With DFT-PBEsol, we obtain for Y3Cu3SiGe2 (P-62m, #189) a DOS near EF (about ±0.2 eV) of 0.146 states/eV per atom, a Hill shear modulus of 61.82 GPa, a Young's modulus (Voigt–Reuss–Hill average) of 154.4 GPa, an elastic tensor component C11 of 158.9 GPa, an elastic tensor component C12 of 65.71 GPa and an elastic tensor component C13 of 71.12 GPa. With DFT-PBEsol, we obtain for Ti3Zn2Cd (Cmmm, #65) a DOS near EF (about ±0.2 eV) of 1.105 states/eV per atom, a spin polarisation near the Fermi level of -14.45 %, a Hill shear modulus of 40.58 GPa, a Young's modulus (Voigt–Reuss–Hill average) of 108.5 GPa, a largest atomic spin magnetic moment of 0.384 Bohr magnetons and a Poisson's ratio (Voigt–Reuss–Hill average) of 0.336. With optB88-vdW, we obtain for WC-type HfS a DOS near EF (about ±0.2 eV) of 0.063 states/eV per atom. Calculations on NbNiSn (F-43m) (at 4.5 GPa) with DFT-PBEsol yield a DOS near EF (about ±0.2 eV) of 1.194 states/eV per atom and an average vF of 2.362 10⁵ m/s. With DFT-r2SCAN, we obtain for YPd2Al (P63/mmc, #194) (under +2.25% shear between [11-20] and [1-100]) a DOS near EF (about ±0.2 eV) of 0.547 states/eV per atom, a strain energy of 0.979 meV atom⁻¹ and a tangential stress of 0.756 GPa. With PBEsol+SOC, we obtain for LaRhP (I41md) a DOS near EF (about ±0.2 eV) of 0.572 states/eV per atom. Calculations on Zr2N2Te (P63/mmc, #194) (10 GPa) with r2SCAN-L yield a DOS near EF (about ±0.2 eV) of 0.068 states/eV per atom. Calculations on Rh3Ga2Al (P4/mmm, #123) with DFT-HSE06 yield a DOS near EF (about ±0.2 eV) of 0.221 states/eV per atom, a Hill shear modulus of 91.93 GPa, a Young's modulus (Voigt–Reuss–Hill average) of 241.4 GPa, an elastic tensor component C11 of 335.0 GPa, an elastic tensor component C12 of 155.4 GPa and an elastic tensor component C13 of 156.8 GPa. With BEEF-vdW, we obtain for Hf2GaN (R-3m) a DOS near EF (about ±0.2 eV) of 0.375 states/eV per atom, an average vF of 5.046 10⁵ m/s, a free-carrier plasma energy averaged over all directions of 4.411 eV, a Drude ħω_p (ab-plane component) of 4.522 eV, a c-axis Drude plasma frequency of 4.180 eV and an orientation-averaged ρλ product of 15.71 10⁻¹⁶ Ω m². With DFT-PBEsol, we obtain for Ni3In (P63/mmc, #194) ((11-20) in-plane biaxial strain of +4.5%) a DOS near EF (about ±0.2 eV) of 1.208 states/eV per atom, a spin polarisation near the Fermi level of -39.30 %, a largest atomic spin magnetic moment of 0.206 Bohr magnetons, a strain energy of 42.10 meV atom⁻¹ and an average in-plane stress (σxx + σyy)/2 (tensile > 0) of 11.38 GPa. Calculations on Ba2ZnAl (R3m, #160) with DFT-HSE06 yield a DOS near EF (about ±0.2 eV) of 0.979 states/eV per atom and an average vF of 2.268 10⁵ m/s. With vdW-DF2, we obtain for Sr2TiNbO6 (I4/m) (+3% uniaxial strain along [110], other dimensions held) a DOS near EF (about ±0.2 eV) of 0.237 states/eV per atom. Calculations on BaSrPdAg (Amm2) (+2% biaxial strain in the (001) plane, other dimensions held) with MS1 yield a DOS near EF (about ±0.2 eV) of 0.524 states/eV per atom, an average vF of 4.778 10⁵ m/s, a strain energy of 4.878 meV atom⁻¹ and an average in-plane stress (σxx + σyy)/2 (tensile > 0) of 1.259 GPa. With DFT-PBEsol, we obtain for VPtGe (P21/m, #11) ((100) in-plane biaxial strain of +3%) a DOS near EF (about ±0.2 eV) of 0.573 states/eV per atom, a strain energy of 19.66 meV atom⁻¹ and an average in-plane stress (σxx + σyy)/2 (tensile > 0) of 6.796 GPa. Calculations on HfPtGe (P63mc, #186) with DFT-r2SCAN yield a DOS near EF (about ±0.2 eV) of 0.234 states/eV per atom and an energy per atom referenced to the F-43m structure of 120.5 meV atom⁻¹. Calculations on WNbC2 (Pmm2, #25) (keeping the WMoC2 lattice) with WC yield a DOS near EF (about ±0.2 eV) of 0.586 states/eV per atom and an average vF of 3.901 10⁵ m/s.